Computed values

With DFT (r2SCAN), we obtain for μ-Nb6Fe7 a formation energy per atom of 0.0 eV/atom.
With DFT-PBEsol, we obtain for Ni6Zn3In (P2_1/m, No. 11) a formation energy per atom of -0.2 eV/atom.
Calculations on spinel Co3S4 with DFT (r2SCAN) yield a formation energy per atom of -0.5 eV/atom. Measurements on Co3S4 (Fd-3m) find a formation enthalpy of -359.2 kJ/mol (298 K).
Calculations on BaCrO4 (I41/a) with r²SCAN+rVV10 yield a formation energy per atom of -2.6 eV/atom. Measurements on BaCrO4 (Pnma) find a formation enthalpy of -348.8 kcal/mol (298 K).